Calculated properties

Si(100)-(2×1), with one Br on each dimer atom, etch step (*Si)2SiBr2 + HCl(g) → (*Si)SiBr2Cl + *SiH (HCl breaking the Si-Si back bond; once the site has reacted with 1 Br2), 1.18 nm² cell; r²SCAN+rVV10 (remark: this method missed its lab check on barriers; a barrierless path may exist; a lower path may exist; includes the strain of a crowded layer; one ligand starts as a bridge to another atom); activation energy E$_a$ with respect to the adsorbed reactant state 2.10 eV; transition state energy E$_{TS}$ referenced to the free reactants 1.88 eV; reverse activation barrier 1.63 eV
(111) surface of germanium with every outermost atom terminated by a single hydrogen atom, etch step (*Ge)Si(OH)3 + HF(g) → *GeH + SiF(OH)3(g) (HF breaking the last Si-Ge back bond), 1.25 nm² cell; HSE06-D3(BJ)//r²SCAN+rVV10 with a ωB97M-V cluster correction (remark: r2SCAN+rVV10 missed its lab check on barriers); activation energy E$_a$ with respect to the adsorbed reactant state 1.74 eV; transition state energy E$_{TS}$ referenced to the free reactants 1.26 eV; energy barrier for the back reaction from the adsorbed product complex 2.63 eV
α-cristobalite SiO2(101) with 4.9 single silanols per nm², reaction O-InMe2* + tBuOH → O-InMe(OtBu)* + CH4 (co-reactant's ligand exchange; following O-H* + InMe3 → O-InMe2* + CH4; the grafted In is bonded to one O and one OH of the surface), 1.63 nm² cell; HSE06-D3(BJ)//r²SCAN+rVV10 (remark: r2SCAN+rVV10 missed its lab check on barriers); reaction barrier with respect to the adsorbed initial state 1.37 eV; transition state energy E$_{TS}$ referenced to the non-interacting reactants 0.31 eV; back-reaction barrier from the surface-bound products 1.53 eV